Simulation summary

Formula; Symmetry; Case; experiment; Theory; Remark; Result
Sc2NiZn; Fm-3m, no. 225; -; -; PBEsol; -; E_f -0.42 eV atom⁻¹
InZr3; I4/mmm, no. 139; -; -; r2SCAN; without LO-TO splitting; highest-frequency Γ mode without LO–TO splitting 202 cm⁻¹
ordered Si0.25Ge0.75; R3m, no. 160; -; -; PET-MAD-S 1.6 (machine-learned potential); without LO-TO splitting; highest-frequency Γ mode without LO–TO splitting 399 cm⁻¹
TiVC2; R3m, no. 160; -; -; r2SCAN; -; "crystal density 5.246 g/cm^3; average nearest-neighbor distance 2.105 Å; length of lattice vector a 2.967 Å; lattice constant c 15.30 Å; mean V-site bond distance (CN = 6) 2.113 Å"
SnGe2SiO8; Cmmm, no. 65; -; -; PBEsol; -; bulk modulus K 229 GPa
Mg3PbSe4; I-42m, no. 121; -; -; PET-OMAD-S (machine-learned potential); -; lowest zone-centre optic mode frequency (negative when imaginary) 47.08 cm⁻¹
SrLa2S2H4; I4/mmm, no. 139; -; -; PBEsol; -; volume 16.9 Å³/atom
Mg3Cu3In; R-3m, no. 166; -; -; PET-OMat-S (machine-learned potential); -; lowest zone-centre optic mode frequency (negative when imaginary) 35.01 cm⁻¹
Y6Al2C; Fm-3m; -; -; HSE06; doubtful: it includes the strain energy of another functional's geometry; E_f -0.42 eV atom⁻¹
SnSe2; Fdd2, no. 43; -; SnSe2 (trigonal, P-3m1): density 6.01 g/cm³; PBEsol; -; "length of lattice vector a 8.217 Å; b 8.240 Å; lattice constant c 10.74 Å; crystal density 5.056 g/cm^3; average nearest-neighbor distance 2.551 Å; mean Sn–neighbor distance (4 nearest neighbors) 2.551 Å"
MgTiIrGa; F-43m, no. 216; -; -; BLYP; doubtful; "mean high-frequency relative permittivity 22.28; static refractive index n(0) averaged over directions 4.720"
Sr6Se3TeS2; C2/m; on the lattice of Ba6Se3TeS2; -; PET-OMAD-S (machine-learned potential); without LO-TO splitting; highest-frequency Γ mode without LO–TO splitting 164 cm⁻¹
Ba2AgSbO6; I4/m, no. 87; -; -; SevenNet-l3i5 (machine-learned potential); -; lowest zone-centre optic mode frequency (negative when imaginary) 87.88 cm⁻¹
Pd7Cd; Fm-3m, no. 225; -; -; HISS+SOC; -; calculated VBM–CBM gap 0.00 eV
NaLi3Be2Te2S2; Cm; -; -; r2SCAN; doubtful; directionally averaged hole effective mass (harmonic mean) 0.597 m₀
MnGa2S4; P-3m1, no. 164; -; -; rVV10; not the ground state; E_f -0.74 eV atom⁻¹
PtNi5; P4/mmm, no. 123; cell parameters taken from CoNi5; -; LDA; -; total magnetic moment per atom 0.53 μB/atom
Cu7Sn; Fm-3m, no. 225; -; -; PBEsol; -; calculated VBM–CBM gap 0.00 eV
TaMoN; P4/nmm; -; -; HSE06; -; calculated VBM–CBM gap 0.00 eV
Nb2MnRu; Fm-3m; -; -; r2SCAN; -; "crystal density 9.443 g/cm^3; average nearest-neighbor distance 2.693 Å; length of lattice vector a 6.218 Å; mean Nb-site bond distance (CN = 8) 2.693 Å"
Ca4TeSI2; P2/m, no. 10; -; -; r2SCAN; -; E_f -1.71 eV atom⁻¹
Li2GaScO4; I-4; -; -; HSE06; -; calculated VBM–CBM gap 5.95 eV
CdZnS2; R3m; -1.6% uniaxial strain along [0001]; -; PBEsol on HSE06 bands + SOC; -; "directionally averaged electron mobility at 300 K 404.3 cm2/V·s; electron mobility parallel to the applied stress at 300 K 412.6 cm2/V·s; μ_n (⊥ stress, avg., 300 K) 400.1 cm2/V·s; directionally averaged hole mobility at 300 K 33.40 cm2/V·s; hole mobility along the stress direction at 300 K 19.89 cm2/V·s; average hole mobility perpendicular to the stress at 300 K 40.16 cm2/V·s"
RuCo2Al3; P4/mmm; -; -; r2SCAN; -; volume 12.0 Å³/atom